Within r2SCAN, Na4LiI5 [No. 166] ((11-20)-plane biaxial strain: +1%) is found to have a hole eff. mass (directional harmonic avg.) of 0.914 m_0, an elastic strain energy of 0.667 meV/atom and an average in-plane stress (tensile positive) of 0.307 GPa.
Rh2O3(II)-type indium(III) oxide was studied in r2SCAN (remark: doubtful), where its hole eff. mass (directional harmonic avg.) equals 1.997 m_0.
Within rVV10, C7H6N4Te [No. 2] (remark: doubtful) is found to have a hole eff. mass (directional harmonic avg.) of 2.696 m_0.
Cs3PoF [No. 221] was studied in PBEsol, where its hole eff. mass (directional harmonic avg.) equals 0.452 m_0, its polycrystalline shear modulus in the Voigt-Reuss-Hill approximation equals 10.18 GPa, its Hill-averaged Young's modulus equals 25.55 GPa, its stiffness matrix element C11 equals 33.74 GPa and its stiffness matrix element C12 equals 9.25 GPa.
Cs2ThBr6 [No. 225] was studied in r2SCAN (remark: doubtful), where its hole eff. mass (directional harmonic avg.) equals 1.625 m_0.
Within TASK, PbTiAs2O8 [No. 12] (remark: doubtful) is found to have a hole eff. mass (directional harmonic avg.) of 1.296 m_0.
Within rev-vdW-DF2, C2Cl4 [No. 14] (P = 2 GPa) is found to have a hole eff. mass (directional harmonic avg.) of 2.095 m_0.
LiZrRhSn [F-43m] was studied in M06-SX (remark: doubtful), where its hole eff. mass (directional harmonic avg.) equals 0.586 m_0.
LaY2Sc3O9 [No. 8] (lattice parameters set to LaY2Lu3O9 values) was studied in r2SCAN (remark: doubtful), where its hole eff. mass (directional harmonic avg.) equals 3.701 m_0.
Within r2SCAN, carbon dioxide-III is found to have a hole eff. mass (directional harmonic avg.) of 3.167 m_0.
C18H15BrF3NO [No. 1] was studied in r2SCAN+rVV10 (remark: doubtful), where its hole eff. mass (directional harmonic avg.) equals 4.298 m_0.
Within rev-vdW-DF2, WMo2S2Se4 [P3m1] is found to have a hole eff. mass (directional harmonic avg.) of 0.961 m_0.